First-principles data

We ran r2SCAN on La₂Ru₂Zn₃ (C2/m, No. 12) and found that its ΔEf is -0.32 eV per atom. We ran r2SCAN on ZnGa₅Sn (P4/mmm, No. 123) and found that its ΔEf is 0.14 eV per atom. When Ba₂Pu₂O₇ (Imma, No. 74) is calculated with r²SCAN+U, the ΔEf is -3.19 eV per atom. When CoCO₃ (Pnma, No. 62) is calculated with r²SCAN+U, the ΔEf is -1.49 eV per atom. As measured, CoCO3 (R-3c) has a formation enthalpy of -172.39 kcal/mol (298 K).